Simulation summary

MgCu2SiSe4 (100) (I-42m), film 14.2 angstroms in thickness by PBEsol -> surface energy 0.77 J/m2
MgSc2CSn (P2/m) by r²SCAN -> density of states within about 0.4 eV of the Fermi level 0.152 states/eV per atom
La6GeTe5 (010) (C2/m), film 13.5 angstroms in thickness by r²SCAN -> surface energy 0.68 J/m2
ZrAuIn (P63mc) by PBEsol (remark: without LO-TO splitting) -> highest zone-center phonon 189 cm-1
SrNiCu2 (11-20) (R-3m), film 4.1 angstroms in thickness by r²SCAN -> density of states within about 0.2 eV of the Fermi level 0.588 states/eV per atom
In5Ga2As7 (Cm), In-site Cd (site 4 of 5), 1 in every 15 substituted by LDA (remark: doubtful: it includes the strain energy of another functional's geometry) -> substitution energy 0.76 eV
Hf2TaIr (P4/mmm) by SevenNet-l3i5 (machine-learned potential) (remark: doubtful: it relaxed to a cell whose proportions differ from the given one's by over 8%) -> lowest optical phonon at the zone centre (negative if imaginary) 84.72 cm⁻¹
4H-SiC (P63mc), Si-site Mn (site 2 of 2), 1 in every 16 substituted by PBEsol -> substitution energy 3.09 eV
LiFeC2O6 (R-3), S substituting for O, 1 in 24 by SOGGA (remark: not the ground state) -> net spin moment of the cell 20 μB, largest spin moment on one atom 4.025 μB
Sc4ZrNi2Bi (Fmmm), Bi-site Mg, 1 in every 4 substituted by PET-OMat-S (machine-learned potential) -> substitution energy 1.94 eV
SrMg4La (F-43m), Zn substituting for Mg, 1 in 16 by r²SCAN -> density of states within about 0.4 eV of the Fermi level 0.748 states/eV per atom
La2AlSi (010) (Amm2), film 4.5 angstroms in thickness by r²SCAN -> work function 2.90 eV
BaO3 (Aea2), O-site P (5-fold site), doped with 16.7% phosphorus by r²SCAN+D3(BJ) -> net spin moment of the cell 1 μB, largest spin moment on one atom 0.243 μB
CaNbO3 (R3c) by HSE06 -> density of states within about 0.2 eV of the Fermi level 0.279 states/eV per atom
MgHg2STe2 (Cm), neutral Hg antisite on the Mg site, 36 atoms per supercell by HSE06 -> calculated widest gap near the Fermi level 0.704 eV, calculated gap between filled and empty levels 0.704 eV
Mg2AgGaS4 (100) (I-42m), film 11.4 angstroms in thickness by TASK -> electron affinity 3.77 eV